DFT results

At the GGA-PBEsol level, CsRbLi2Se2 (P4mm, no. 99) shows an elastic-constant Debye temperature TD of 196.7 K.
At the r²SCAN level, Mg4PdAg (P4/mmm, no. 123) shows a V/N of 18.6 A^3/atom.
According to HSE, AuCuIn2Te4 (I-42m, no. 121) has a calculated minimum direct band gap of 0.443 eV and a hole effective mass (harmonic mean over directions) of 0.125 m₀.
According to r²SCAN+D3(BJ), SbScSe2Te (Cm, no. 8) has a lattice parameter a of 19.66 angstrom, a unit-cell parameter b of 3.965 angstrom, a unit-cell parameter c of 7.188 angstrom, a density ρ of 5.385 g/cm³, an average distance from each atom to its closest neighbor of 2.720 angstrom and an angle β between the conventional lattice vectors a and c of 95.57 °.
At the revTPSS level, L10 AuCu (remark: doubtful) shows an average Fermi velocity of 9.688 10⁵ m/s.
At the r²SCAN level, Ti6PdCu (Pm-3, no. 200) shows a ΔHf of -0.19 eV/atom.
According to GGA-PBEsol, RaAuTeF (P4/nmm, no. 129) has a ΔHf of -1.83 eV/atom.
At the SevenNet-l3i5 (machine-learned potential) level, Cd2GeTe4 (I-4, no. 82) shows a VRH shear modulus G of 11.84 GPa, a VRH-averaged elastic modulus E of 30.32 GPa, a C11 of 36.01 GPa, a C12 of 21.04 GPa, a C13 of 17.03 GPa and a C33 of 27.86 GPa.